When GaCoRuZr (space group P-42m, No. 111) is calculated with DFT (PBEsol), the ρ_calc is 9.351 g cm⁻³, the mean distance to the closest neighbouring atom is 2.632 angstrom, the unit cell dimension a is 6.127 angstrom and the lattice parameter c is 6.072 angstrom. We ran DFT (PBEsol) on Ta2SiGe (space group Pmmm) and found that its near-Fermi-level density of states (DOS, window half-width ≈ 0.2 eV) is 0.426 states/eV per atom and its mean Fermi velocity ⟨vF⟩ is 7.888 10⁵ m/s. We ran HSE06 hybrid DFT on TiNiCu4Al2 (space group Pmmm) (-2% biaxial strain in the (010) plane) and found that its calculated band-gap energy is 0.00 eV. When Ca3YPt4 (space group I4/mmm) (+1.5% uniaxial strain along [001]) is calculated with M11-L, the near-Fermi-level density of states (DOS, window half-width ≈ 0.2 eV) is 0.348 states/eV per atom. When InLu3C (space group Pm-3m, No. 221) is calculated with r2SCAN meta-GGA, the unit cell dimension a is 4.766 angstrom, the ρ_calc is 9.995 g cm⁻³, the mean distance to the closest neighbouring atom is 2.581 angstrom, the smallest first-neighbour distance of lutetium is 2.383 angstrom and the longest Lu–X distance (X = first-shell neighbor) is 2.383 angstrom. When TiSiO4 (space group P21, No. 4) is calculated with rigid-ion Morse (force field), the B0 is 7 GPa. We ran DD-RSH-CAM on ordered BeS0.5Se0.5 (space group I-42d, No. 122) (-3% biaxial strain parallel to (100), zero out-of-plane strain) and found that its calculated band-gap energy is 3.81 eV. When C16H8Br2As2O2 (space group P21/c) is calculated with r²SCAN+D3(BJ) (remark: doubtful: the cells may differ in a second way, such as a distortion that only some of them made, so their differences needn't come from the stated change), the conduction-band effective mass is 3.69 m_e.